According to r2SCAN+DMFT at 600 K with a fixed double counting, Fe7Si6 [R-3] (double counting: fixed, bands: r2scan, kelvin: 600) has a resistivity's change with a tenth of the assumed scattering rate of 1 %, a paramagnet's power factor at 600 K by DMFT of 1.2 μW/(cm K²) and a paramagnet's electronic thermal conductivity at 600 K by DMFT of 3.3 W/(m K).